crystal & functional & work per unit area to separate the interface into two free surfaces [J/m2] & shortest distance across the interface [Å] & interface dipole [eV] \\
\hline
cubic BaS(100)/tetragonal SnO₂(100) & r2SCAN+rVV10 & 0.564 & 2.80 & -1.98 \\